First-principles data

[HSE] Zr2Ta2WC5 (C2/m, #12), neutral zirconium vacancy (VZr), 30-atom cell, chemical potentials of the pure elements (remark: doubtful: it includes the strain energy of another functional's geometry): formation energy E_f = 6.03 eV
[OFR2] HfSnS2Te2 (P-3m1, #164), neutral antisite tin on the tellurium sublattice (SnTe), 24-atom cell, chemical potentials of the pure elements (remark: doubtful: it includes the strain energy of another functional's geometry): formation energy E_f = 2.48 eV
[r2SCAN+rVV10+SOC] BaZn2Al (R-3m), neutral Al vacancy, 32-atom cell, from the pure elements (remark: doubtful: it includes the strain energy of another functional's geometry): formation energy E_f = 1.20 eV
[GGA-PBEsol] Pt2NiGa (P4/mmm, #123), neutral platinum vacancy (VPt), 32-atom cell, chemical potentials of the pure elements: formation energy E_f = 1.72 eV